amorphous InGaZnO4 of low density (5.24 g/cm³), Ga atom (bonded to 5 O; 3.90 Å from the defect) at an O vacancy (charge +2; the missing O was bonded to 2 In and 2 Zn; nearest metals In at 2.4 Å, Zn at 2.4 Å, Zn at 2.5 Å, In at 2.7 Å and Ga at 3.4 Å)
functional: HSE06 on r2SCAN geometries
remark: such values missed their lab check; a learned potential made the glass
⁷¹Ga QCC (C_Q): -9.7 MHz

glassy Ga2O3, Ga atom (bonded to 5 O at 1.80 to 2.22 Å), quenched sample no. 4, free of defects
functional: r2SCAN
remark: such values missed their lab check; a learned potential made the glass
⁷¹Ga QCC (C_Q): -29.3 MHz
ηQ: 0.59